Calculated properties

r²SCAN gives rhombohedral Bi2MgSnO6 (R3) an elastic constant (C15) of -3.3 GPa.
In the lab, Cu0.5Ni0.5 (alloy, Fm-3m) shows a Young's modulus of 200 GPa (film, homogeneous annealed foil, (111) texture, in-plane, microtensile test). r²SCAN predicts that L10 NiCu has a shear modulus of 70.6 GPa, a Young's modulus of 189 GPa, a Poisson ratio of 0.34, a density of 9.32 g/cm³, a hydrostatic bulk modulus of 193 GPa and a universal anisotropy index of 1.6.
r²SCAN predicts that trigonal Ca3P6O6N8 (P-3) has a mean Bader basin volume (Ca) of 13.0 Å³, a mean Bader basin volume (P) of 3.1 Å³, a mean Bader basin volume (O) of 14.9 Å³ and a mean Bader basin volume (N) of 14.6 Å³.
r²SCAN predicts that tetragonal LaNiRh2B (P4/mmm) has a field gradient Vzz (B) of 0.06 ×10²¹ V/m², a field gradient's asymmetry (B) of 0.00, a quadrupole coupling size (B) of 0.058 MHz and a highest NQR line (B) of 0.029 MHz.
r2SCAN+rVV10 predicts that Ba2InTiS5 (Cmc21) has a shear modulus of 28.4 GPa, a Young's modulus of 71.5 GPa, a Poisson ratio of 0.26, a density of 4.41 g/cm³, a hydrostatic bulk modulus of 48.4 GPa and a universal anisotropy index of 0.22.
r2SCAN+U gives monoclinic Na5Ni2(CO3)2(PO4)2 (Pm) an electron density of states mass of 15 m_e, an effective density of conduction states at 300 K of 1.5e+21 per cm³, a distance to the next conduction band of its spin of 2.47 eV, a hole mass of 28 m_e, a hole density of states mass of 15 m_e and an effective density of valence states at 300 K of 1.4e+21 per cm³.
r2SCAN+U predicts that CuNiP2O7 (P-1) has an electron effective mass of 22.00 m_e.
r2SCAN+rVV10 predicts that monoclinic (NO)(SO3Cl) (P2_1/c) has a hole mass (at 9° from c) of 5.4 m_e, a hole mass (at 9° from the normal to the bc plane) of 22 m_e and a hole mass (along b) of 33 m_e.
r²SCAN gives rhombohedral PtBi2S (R-3m) a permittivity at 633 nm (ε1) of -2.2 and a permittivity at 633 nm (ε2) of 26.
r²SCAN predicts that AcNpPO2 (Cmcm) has a mean Bader charge (Ac) of 2.21 e, a mean Bader charge (Np) of 1.98 e, a mean Bader charge (P) of -1.58 e and a mean Bader charge (O) of -1.30 e.
r²SCAN gives cubic TiCu4Sn (F-43m) an electrons per atom (filled shells, Ti 3d) of 3.0, a band centre from the Fermi level (filled shells, Ti 3d) of -1.66 eV, an electrons per atom (filled shells, Cu 3d) of 9.8, a band centre from the Fermi level (filled shells, Cu 3d) of -3.52 eV, an electrons per atom (filled shells, Sn 5s) of 1.4 and a band centre from the Fermi level (filled shells, Sn 5s) of -8.48 eV.
r²SCAN predicts that trigonal FrAsP2O8 (P-3) has an electron effective mass of 1.30 m_e.
r²SCAN predicts that tetragonal Ba2In7Ge (P-4m2) has a field gradient Vzz (Ba) of 1.72 ×10²¹ V/m², a field gradient's asymmetry (Ba) of 0.68, a quadrupole coupling size (Ba) of 9.82 MHz, a highest NQR line (Ba) of 5.28 MHz, a field gradient Vzz (Ge) of -9.92 ×10²¹ V/m² and a field gradient's asymmetry (Ge) of 0.00.
r2SCAN+rVV10 gives monoclinic C3H12BiCl3N6S3 (Cc) an electron mass (at 7° from [101]) of 1.4 m_e, an electron mass (along b) of 2.6 m_e and an electron mass (at 25° from [10−1]) of 3.7 m_e.
r2SCAN+rVV10 gives monoclinic Sr3MgI6Br2 (C2/m) a mean Bader charge (Sr) of 1.57 e, a mean Bader charge (Mg) of 1.68 e, a mean Bader charge (I) of -0.79 e and a mean Bader charge (Br) of -0.81 e.
r2SCAN+rVV10 gives orthorhombic La3SbAs2 (Immm) a mean Bader charge (La) of 1.65 e, a mean Bader charge (Sb) of -1.57 e and a mean Bader charge (As) of -1.69 e.